Computed values

Compound, Space group, Functional, Remark, ε_s
ScCu2GaO4, C2/m, DFT-PBEsol, -, 12.7
MgCN2, R-3m, DFT-PBE, -, 8.8
alpha-HGaO2, Pnma, DFT-PBEsol, -, 11.6
CdHgZn2S4, P3m1, DFT-PBE, doubtful, 12.8